Calculated properties

compound	case	method	remark	result
abstraction reaction Al(CH<sub>3</sub>)<sub>3</sub> + O → Al(CH<sub>2</sub>)(CH<sub>3</sub>)<sub>2</sub> + OH in the gas phase	-	ωB97M-V//ωB97X-D3(BJ)	this method missed its lab check on activation energies; the saddle lies below the separated products	activation enthalpy ΔH‡ at 298 K for the triplet pathway from isolated reactants -106.8 kJ mol⁻¹
protonolysis channel of the gas-phase PtF<sub>6</sub> + HN(CH<sub>3</sub>)<sub>2</sub> reaction leading to Pt(N(CH<sub>3</sub>)<sub>2</sub>)F<sub>5</sub> + HF	-	ωB97M-V//ωB97X-D3(BJ)	this method missed its lab check on activation energies; spin-contaminated; strong spin-orbit coupling is left out	H(TS) − H(separated reactants) at 298 K on the singlet (S = 0) surface -135.8 kJ mol⁻¹
gas-phase protolytic ligand exchange between IrF6 and (CH3)2NNH2 forming Ir(CH3N(CH3)NH)F5 and HF	-	ωB97M-V//ωB97X-D3(BJ)	this method missed its lab check on activation energies; strong spin-orbit coupling is left out	quartet-path enthalpy barrier at 298 K measured from the separated reactants -91.5 kJ mol⁻¹
the gas-phase protolysis SiCl2F2 + HF → SiClF3 + HCl	-	PBE0-D3(BJ)//ωB97X-D3(BJ)	the same calculation in ωB97M-V missed its lab check on activation energies	H(TS) − H(separated reactants) at 298 K on the singlet (S = 0) surface 98.2 kJ mol⁻¹
gas-phase reaction Zn(C2H5)2 → ZnH(C2H5) + C2H4	-	rev-vdW-DF2//PBE0-D3(BJ)	the same calculation in ωB97M-V missed its lab check on main-group barriers	ΔH‡_298 (single step) 171.5 kJ mol⁻¹
the gas-phase ligand exchange Ni(dmap)2 + AlH3 → NiH(dmap) + AlH2(dmap)	dmap: 1-dimethylamino-2-propoxide	r2SCAN-D4//ωB97X-D3(BJ)	not checked against measurements; the saddle lies below the separated products; spin-contaminated	H(TS) − H(separated reactants) at 298 K on the singlet (S = 0) surface -150.4 kJ mol⁻¹
gas-phase protolysis WH2Cp2 + CH3C(O)OH → WH2(CH3C(O)O)Cp + CpH	-	ωB97M-V//ωB97X-D3(BJ)	this method missed its lab check on activation energies	H(TS) − H(separated reactants) at 298 K on the singlet (S = 0) surface 145.9 kJ mol⁻¹
ligand-exchange pathway from MoO<sub>2</sub>Br<sub>2</sub> + GeH<sub>4</sub> to MoH(O)<sub>2</sub>Br + GeH<sub>3</sub>Br in the gas phase	-	PW6B95-D3(BJ)//ωB97X-D3(BJ)	not checked against measurements	H(TS) − H(separated reactants) at 298 K on the singlet (S = 0) surface 113.7 kJ mol⁻¹
gas-phase protolysis TaHCp2Cl2 + HCl → TaCp2Cl3 + H2	-	r2SCAN-D4//ωB97X-D3(BJ)	the same calculation in ωB97M-V missed its lab check on activation energies	H(TS) − H(separated reactants) at 298 K on the singlet (S = 0) surface 73.2 kJ mol⁻¹
the gas-phase ligand exchange Co(acac)2 + SiH(CH3)3 → CoH(acac) + Si(CH3)3(OC(CH3)(CHC(CH3)(O)))	acac: acetylacetonate	ωB97M-V//ωB97X-D3(BJ)	not checked against measurements; the saddle lies below the separated products	quartet-path enthalpy barrier at 298 K measured from the separated reactants 84.6 kJ mol⁻¹
the gas-phase reaction MoH2Cp2 + SiH(OSiH3)3 → MoH(Si(OSiH3)3)Cp2 + H2	second reactant: a molecular model of a hydride; surface modeled: silica	r2SCAN-D4//ωB97X-D3(BJ)	not checked against measurements	H(TS) − H(separated reactants) at 298 K on the singlet (S = 0) surface 167.4 kJ mol⁻¹
the gas-phase insertion RhH(CO)4 + GeH2 → Rh(GeH3)(CO)4	-	PBE0-D3(BJ)//ωB97X-D3(BJ)	the same calculation in ωB97M-V missed its lab check on activation energies; a lower saddle may exist	H(TS) − H(separated reactants) at 298 K on the singlet (S = 0) surface -62.2 kJ mol⁻¹